Computed values

Q: What does rev-vdW-DF2 give for Sn dopant at the coincidence-site-lattice interface between Cu(111) and two stacked graphene sheets (area per solute 0.66 nm², commensurate at 12:13 surface cells, twist angle of 16.1°, in-plane strains of -1.5% and -1.5% in the graphene) (remark: the same calculation in r2SCAN missed its lab check; an idealized interface, with no sites tried inside the graphene)?
A: The Rice-Wang change in the work of separation per solute atom (negative if embrittling) (solute on the Cu fracture surface) is -0.25 eV.